First-principles data

HSE06 hybrid DFT predicts that Cd2CuInSe4 in Cm has a formation energy per atom of -0.65 eV/atom.
HSE06 hybrid DFT gives ordered Cd0.4Hg0.4Zn0.2S in R3m (ε_biax = -0.75% in the (0001) plane) (remark: without LO-TO splitting) an ω_max(Γ) of 325 cm⁻¹.